[r2SCAN] Nd2MgNi2 (P4/mbm): density = 6.59 g/cm³, energy above competing phases = 13 meV/atom, states at Fermi level = 0.69 per eV per atom
[r2SCAN] Sc2Zn16Ge (R3m): density = 6.97 g/cm³, energy above competing phases = 26 meV/atom, cohesive energy = 2.05 eV/atom, states at Fermi level = 0.27 per eV per atom
[r²SCAN+U] F6 K1 Mo1 Tl2 (Fm-3m): density = 5.88 g/cm³, energy above competing phases = 14 meV/atom [lab value: density = 6 g/cm³ (elpasolite, powder)]
[r²SCAN+U] ZnMnTi2O6 (R3): density = 4.92 g/cm³, energy above competing phases = 41 meV/atom
[r²SCAN+U] Ba2 F10 Fe3 (P2_1/c): density = 4.92 g/cm³, energy above competing phases = 0 meV/atom
[r2SCAN] C1 Ge1 Mn3 (Pm-3m): density = 7.76 g/cm³, cohesive energy = 4.09 eV/atom
[r²SCAN+rVV10] PbAu2F8 (P-1): density = 8.16 g/cm³, energy above competing phases = 122 meV/atom, cohesive energy = 3.12 eV/atom
[r2SCAN] Cu1 Li1 (Fd-3m): density = 4.68 g/cm³, energy above competing phases = 42 meV/atom, cohesive energy = 2.73 eV/atom, states at Fermi level = 0.35 per eV per atom
[r2SCAN] Ag3 As1 Se4 (Pmn2_1): density = 5.86 g/cm³, energy above competing phases = 25 meV/atom, cohesive energy = 2.81 eV/atom
[r2SCAN] Cd1 Ni4 Tm1 (F-43m): density = 10.39 g/cm³, energy above competing phases = -50 meV/atom, states at Fermi level = 0.52 per eV per atom
[r2SCAN] shirokshinite (KNaMg2Si4O10F2): density = 2.90 g/cm³, energy above competing phases = -32 meV/atom, cohesive energy = 5.78 eV/atom
[r2SCAN] Hg4 S3 Se1 (Pmn2_1): density = 7.54 g/cm³, energy above competing phases = 28 meV/atom, cohesive energy = 1.87 eV/atom, states at Fermi level = 0.00 per eV per atom
[r²SCAN+rVV10] lithium hexahydroaluminate (Li3AlH6) (R-3): density = 1.04 g/cm³, energy above competing phases = -14 meV/atom, cohesive energy = 2.61 eV/atom [lab value: density = 1.02 g/cm³]
[r2SCAN] LuFeC2 (Amm2): density = 9.16 g/cm³, energy above competing phases = 48 meV/atom, cohesive energy = 6.32 eV/atom, states at Fermi level = 0.41 per eV per atom
[r²SCAN+rVV10] ScTe (P63/mmc): density = 5.70 g/cm³, energy above competing phases = 17 meV/atom, cohesive energy = 4.68 eV/atom, states at Fermi level = 0.59 per eV per atom [lab value: ScTe (hexagonal, P63/mmc): density = 5.65 g/cm³ (298 K)]
[PBEsol] K1 Tb1 Te4 (P4/nbm): density = 5.94 g/cm³, energy above competing phases = 0 meV/atom, states at Fermi level = 0.09 per eV per atom